Computed values

We ran B3LYP-D4/C-PCM on the second transition state in the aqueous cleavage of the Si-Si bond of SiH2-Si on an edge of a ten-atom cage cut from silicon and capped with H, as on a (100) face (a cluster model of silicon) by water (helped by H3PO4) (3 further explicit waters, etchant at 1 mol/L, direct path with no adduct; at this point: 2 H transfers) and found that its internuclear distance of the scissile Si–Si bond to the leaving group is 4.156 angstrom and its imag. freq. (abs. value) is 774 cm^-1.
We ran B3LYP-D4/C-PCM on the third transition state in the aqueous cleavage of the Si-Si bond of Si(OH)3-Si(SiH3)3 (a cluster model of silicon) by F⁻ (3 further explicit waters, etchant at 1 mol/L, associative path; at this point: H transfer) and found that its internuclear distance of the scissile Si–Si bond to the leaving group is 4.093 angstrom and its imag. freq. (abs. value) is 1550 cm^-1.
When the first intermediate in the aqueous cleavage of the Si-Si bond of Si(OSiH3)(SiH3)2-SiH3 (a cluster model of silicon under its native oxide) by HF2⁻ (3 further explicit waters, etchant at 1 mol/L, associative path; at this point: adduct) is calculated with B3LYP-D4/C-PCM, the internuclear distance of the scissile Si–Si bond to the leaving group is 2.351 angstrom, the silicon–fluorine distance in the new bond is 1.935 angstrom and the new bond–leaving group bond angle is 86 degrees.
When the first transition state of HF₂⁻-induced aqueous scission of the Si-Si bond in Si(OH)₃-SiH(SiH₃)₂, a silicon cluster model (3 further explicit waters, etchant at 1 mol/L, associative path; at this point: Si-F forms) is calculated with B3LYP-D4/C-PCM, the internuclear distance of the scissile Si–Si bond to the leaving group is 2.330 angstrom, the imag. freq. (abs. value) is 132 cm^-1, the forming Si–F bond distance is 2.353 angstrom and the forming bond–leaving group bond angle is 80 degrees.